Computed values

r2SCAN gives tetragonal LaMnIrGe<sub>2</sub>(001) [I-4m2] (La-terminated, with Ge beneath) a vacuum work function of 2.43 eV.